With HSE06+BSE, we obtain for HI [Cmc21, orthorhombic] (at 1 GPa) a binding energy of the lowest zero-momentum exciton of 1.049 eV, an excitation energy of the lowest-lying bright excitonic state of 4.056 eV and a refractive index at 589 nm including excitonic effects of 2.169.
With HSE06+BSE, we obtain for ordered Ba0.5Sr0.5ZrO3 [R3, rhombohedral] a binding energy of the lowest zero-momentum exciton of 0.910 eV, an excitation energy of the lowest-lying bright excitonic state of 5.307 eV and a refractive index at 589 nm including excitonic effects of 2.066.
With HSE06+BSE, we obtain for Cs2CaCl4 [I4/mmm, tetragonal] a binding energy of the lowest zero-momentum exciton of 1.055 eV, an excitation energy of the lowest-lying bright excitonic state of 5.419 eV and a refractive index at 589 nm including excitonic effects of 1.750.
With HSE06+BSE, we obtain for Ba2HgO2Br2 [C2/m] (+2.4% uniaxial strain along [001], other dimensions held) a binding energy of the lowest zero-momentum exciton of 1.329 eV, an excitation energy of the lowest-lying bright excitonic state of 4.469 eV and a refractive index at 589 nm including excitonic effects of 2.076.
Calculations on LuO2 [Immm] with HSE06+BSE (remark: doubtful) yield a binding energy of the lowest zero-momentum exciton of 2.138 eV and a refractive index at 589 nm including excitonic effects of 2.016.
Calculations on SrCa2F6 [P-31m, trigonal] with G0W0+BSE (remark: doubtful: differences from other cells or methods may come from unequal k-meshes, smearings or other settings) yield a binding energy of the lowest zero-momentum exciton of 1.571 eV.
With HSE06+BSE, we obtain for ZrNbO4F [P2221, orthorhombic] a binding energy of the lowest zero-momentum exciton of 0.876 eV, an excitation energy of the lowest-lying bright excitonic state of 4.011 eV and a refractive index at 589 nm including excitonic effects of 2.176.
With HSE06+BSE, we obtain for AlVO4 [F-43m, cubic] a binding energy of the lowest zero-momentum exciton of 2.836 eV and an excitation energy of the lowest-lying bright excitonic state of 2.785 eV.